Calculated properties

(101) surface of α-cristobalite SiO₂ with a single-silanol density of 4.9 nm⁻², O atom (in C9H17HfN2O3; bonded to O and C; accepting an H bond from O) of the adsorbed product of the step O-Hf(C5H5)(NMe2)2* + O3 → O-Hf(C5H5)(NMe2)(NMeCH2-OOOH)* (earlier: HfCp(NMe2)3 binds at O-H and loses NMe2 as HNMe2), adsorbate coverage of 0.61 per nm²; r2SCAN ΔSCF on r2SCAN+rVV10 geometries (remark: its lab check passed, but had no case like this; the product may have lower forms; less sure, as electrons probably drifted into a level that the hole pulls down); O 1s binding energy (referenced to the vacuum level of the adsorbate-free surface, calibrated to one measured line) 539.19 eV; ΔE_B(O 1s) relative to the substrate line 1.21 eV; final-state relaxation term in BE(O 1s) − BE(substrate O 1s) -0.76 eV